Calculated properties

At the r²SCAN+rVV10 level, the band of the antisymmetric Hf-Cl stretch of Cl bonded to Hf (the higher in wavenumber of 2 such; one mode per cell) at the reacting site after the step Hf-O-H* + HfCl4 → Hf-O-HfCl3* + HCl (earlier: HfCl4 binds at O-H and loses Cl as HCl, then H2O replaces the grafted group's Cl with OH, releasing HCl (three times)) on α-cristobalite SiO2(101) with 4.9 single silanols per nm² (1.6 nm² cell) (remark: the product may have lower forms) shows a mean length of the stretching bonds of 2.326 Å and a Cartesian force constant between the bond's two atoms (along the bond) of 15.2 eV/Å².

At the rev-vdW-DF2 level, the band of the Si-N stretch of NH2 bonded to Si (mixed with the motion of the slab's own bonds; one mode per cell) at the reacting site after the step NH3(g) → NH2* + H* (at two bonded surface atoms (bare Si and bare Si)) on otherwise H-covered Si(110) (1.3 nm² cell) (remark: the product may have lower forms) shows a mean length of the stretching bonds of 1.743 Å.